Computed values

ordered YClI1.5Br0.5 (P1); SCAN (remark: doubtful: it includes the strain energy of another functional's geometry); enthalpy of mixing ΔH_mix from the C2/m end members YClBr2 and YClI2: 1.366 meV/atom
Ca2MgAsSb (Cmc21), at 6 GPa; PBEsol; lowest Γ-point phonon frequency excluding acoustic modes (imaginary reported as negative): 61.23 cm⁻¹
Cu2HgTiSSe3 (Cm); r²SCAN+SOC; calculated band gap E_g: 0.32 eV
TiP (P-6m2); LAK; calculated band gap E_g: 0.00 eV
NaAlS2 (I-4m2); HSE06; E_form: -1.25 eV/atom
ScPtCo4 (F-43m); PBEsol+DMFT; max. long-lived d moment (PM state): 0.843 μB; maximum short-time (τ = 0) d-shell moment: 1.603 μB; quasiparticle mass enhancement: 2.305
ordered Sr0.5Ca0.5Cd2Se3 (C2); optB88-vdW (remark: doubtful: it includes the strain energy of another functional's geometry); E_form: -1.04 eV/atom
SiN2 (Pa-3), +2.4% biaxial strain in the (001) plane, other dimensions held; r2SCAN; mean nearest-neighbour distance: 1.623 Å; shortest N–neighbor distance in the first coordination shell: 1.487 Å; largest N–ligand distance in the first coordination shell: 1.487 Å